Computed values

| compound | case | method | remark | result |
|---|---|---|---|---|
| gas-phase reaction SiF3(NEt2) → SiF2(NEt2) + F | - | ωB97M(2)//PBE0-D3(BJ) | - | bond dissociation enthalpy at 298 K 675.3 kJ mol⁻¹ |
| amorphous In-Ga-Zn oxide (In:Ga:Zn = 2:3:1) | Ga atom (neighbours O at 1.82, 1.84, 1.86 and 1.89 Å; nearest metal Zn at 2.87 Å; 2.94 Å from the defect) at interstitial H (charge +1; as a hydroxyl; nearest metals Ga at 2.4 Å, Ga at 2.7 Å, In at 2.7 Å, Zn at 2.8 Å and Ga at 2.9 Å) | HSE06 ΔSCF on r2SCAN geometries | not checked against measurements; a learned potential made the glass; without the cell's charged background, about 0.2 eV higher per unit of positive charge | ΔBE(Ga 2p) relative to the Ga mean in the defect-free film -0.08 eV |